First-principles data

[r2SCAN+rVV10] GaPbRbTe3 in Cmcm: Rb 4p PDOS per atom integrated over occupied states = 6.0, occupied Rb 4p band center relative to the valence band maximum = -11.52 eV, Pb 6s PDOS per atom integrated over occupied states = 1.9, occupied Pb 6s band center relative to the valence band maximum = -7.34 eV, Pb 6p PDOS per atom integrated over occupied states = 1.8, Ga 4s PDOS per atom integrated over occupied states = 1.2
[r2SCAN shifted to the HSE06 gap] IrNiSe6 in P-1: computed absorption threshold measured from the band-gap energy = 0.20 eV, absorption threshold for vertical transitions at α = 10 μm⁻¹ = 1.11 eV, α_direct at λ = 589 nm = 12 per μm, ideal solar conversion efficiency of a 0.5 micron thick PV cell without phonon-assisted absorption = 24.5 %